Simulation summary

We ran WC on the Ti-V-Mn-Fe compound TiVMnFe (P4mm) (at 2.5 GPa) and found that its Fermi-surface average of vF is 3.645 10⁵ m/s.